Calculated properties

La2(SO4)3 in C2/c by DFT-r2SCAN → heat of formation -2.34 eV per atom; vs experiment: formation enthalpy = -942 kcal/mol (298 K, recommended value)
monoclinic barium calcium molybdenum oxide (Ba3CaMo2O9) in C2 by r2SCAN+U shifted to the HSE06 gap → long-wavelength refractive index 2.31, optical permittivity ε_opt 5.32, 589 nm refractive index 2.29, long-wavelength birefringence 0.028, optical anisotropy Δn (589 nm) 1.009, E_onset (direct absorption, α = 1/μm) 1.88 eV
hexagonal intermetallic TiNi3 in P63/mmc by DFT-r2SCAN → reflectance at a wavelength of 450 nm 63 %, reflectance at a wavelength of 550 nm 64 %, reflectance at a wavelength of 633 nm 63 %, reflectance at a wavelength of 650 nm 62 %
cubic intermetallic Sr2NiRhZn6 in Fm-3m by DFT-r2SCAN → unscreened intraband plasma energy 3.74 eV, energy of the lowest plasmon mode 12.25 eV, percentage of solar radiation absorbed by an opaque slab 54 %, daylight transmission at 10 nm thickness 40 %, average interband contribution to Im(ε) in the 800–2500 nm range 13
orthorhombic intermetallic Nb8Al in Fmmm by DFT-r2SCAN → reflection dip wavelength λ_dip 410 nm, R at the reflectance dip 49 %
tetragonal intermetallic CoNi12Al3 in P4/mmm by DFT-r2SCAN → mean Co Bader volume 10.3 Å^3, mean Ni Bader volume 12.4 Å^3, mean Al Bader volume 5.0 Å^3
rhombohedral Pb2AgTeO6 in R3 by DFT-r2SCAN → density of states at the Fermi level with spin-orbit coupling 0.11 per eV per atom
trigonal MnGeTeO6 in P312 by r2SCAN+U → pressure derivative of the band gap -22.3 meV/GPa, calculated ∂E_g/∂(ln V) 2.85 eV, calculated V(∂E_g^dir/∂V) 2.94 eV, slope of ln(magnetic moment) vs. ln(volume) 0.05, bulk modulus of elasticity 128 GPa